{"compound": "alpha-quartz GeO₂", "space_group": "#152", "system": "hydrogen at an interstitial site neighboring an oxygen vacancy, charge 0, spin 1/2, about C1 symmetry, nucleus: O with 2 Ge at 1.73 to 1.78 Å, 3.97 Å from the atom with the most spin", "method": "HSE06 hybrid DFT", "remark": "this charge is never the stable one", "spin-up minus spin-down p occupation in the atom's PAW sphere [electrons]": 0.048}
{"compound": "TiSi", "space_group": "Pnma", "system": "O trapped at a vacancy of Si", "method": "RPBE on rescaled r2SCAN geometries", "remark": "not checked against measurements", "log₁₀(N_vac/N_host) for a trapped O fraction of 0.5 at T = 100 °C": -40.2, "log₁₀(N_vac/N_host) for a trapped O fraction of 0.5 at T = 400 °C": -22.4, "log₁₀(N_vac/N_host) for a trapped O fraction of 0.5 at T = 800 °C": -14.1}